DFT results

formula & system & method & result \\
\hline
clean Ge(001)-2x1 & reaction GeH3CH3(g) → GeH2CH3* + H* (dissociative adsorption) at neighbouring atoms of two dimers in one row (bare Ge and bare Ge), in-plane supercell area 2.56 nm² & r2SCAN+rVV10 & ZPE(TS) − ZPE(adsorbed state) -0.07 eV; zero-point vibrational energy (ZPVE) correction to the TS energy, relative to the separated reactants -0.05 eV; zero-point energy correction to the adsorption energy before reaction 0.01 eV; zero-point energy correction to the reaction energy from the separated reactants to the product 0.02 eV \\
α-cristobalite SiO2(101) with 4.9 single silanols per nm² & reaction O-VOCl2* + NH3 → O-VOCl(NH2)* + HCl (co-reactant's ligand exchange; following O-H* + VOCl3 → O-VOCl2* + HCl; the grafted V is bonded to one O of the surface), 1.63 nm² cell & r2SCAN+rVV10 & ZPE(TS) − ZPE(adsorbed state) -0.28 eV; zero-point vibrational energy (ZPVE) correction to the TS energy, relative to the separated reactants -0.13 eV; zero-point energy correction to the adsorption energy before reaction 0.15 eV; ZPE correction to the reaction energy, separated reactants → separated products -0.08 eV \\
β-Si₃N₄(0001) (NH₂: 6.0/nm², NH: 6.0/nm²) & reaction N-H* + Ta(OEt)5 → N-Ta(OEt)4* + EtOH (first ligand exchange), A_cell = 1.50 nm² & r2SCAN+rVV10 & ZPE contribution to E_a (from the adsorbed state) -0.12 eV; ZPE contribution to the barrier height measured from the separated reactants -0.10 eV; zero-point energy correction to the adsorption energy before reaction 0.02 eV; ZPE correction to the reaction energy from separated reactants to separated products -0.02 eV \\